DFT results

VSbO₄ in C2/c; r2SCAN+D4; net magnetization: 0.00 μB per atom
TaSbO4F2 in C2; HSE06; theoretical E_g (direct): 4.61 eV
KV₂O₅ in C2/m; r²SCAN (remark: the magnetic order is undecided); maximum on-site magnetic moment: 0.53 μ_B; magnetic polarization J: 0.12 T; E(lowest non-FM order) − E(FM): 0.0 meV per magnetic atom
CaZnGa4O8 in F-43m; HSE06; theoretical E_gap: 4.27 eV